{"compound": "Al4Cu2Ir", "space_group": "Cmmm", "method": "r2SCAN+SOC", "calculated band gap [eV]": 0.00}
{"compound": "Bi2S3", "space_group": "P21/m", "system": "on the lattice of Bi2Se3", "method": "optPBE-vdW", "onset of strong absorption (10 per μm) [eV]": 1.966, "reflectance at 589 nm [%]": 41.94, "refractive index at 589 nm": 4.562, "extinction coefficient at 589 nm": 0.703, "refractive index at 193 nm": 0.915, "extinction coefficient at 193 nm": 1.345}